formula, space group, functional, result
RbHg2AlSe4, I222, r2SCAN+rVV10, "m*_h,∥c 1.3 m0; b-axis hole mass m_h,b 1.4 m0; hole effective mass along a 1.8 m0"
La2Ni4InSb3, P-4m2, DFT-HSE06, computed E_gap 0.00 eV
CuAl(SO4)2, C2/m, r2SCAN + SOC, electronic band gap at the r2SCAN+SOC level 3.22 eV
Ba4AuBi2, R-3m, r2SCAN+rVV10, density of states at the Fermi level with spin-orbit coupling 0.74 per eV per atom